When Mn3W (Fm-3m) is calculated with GGA-PBEsol (remark: doubtful), the energy of mixing from W and Mn in the Im-3m structure is -9.119 meV/atom.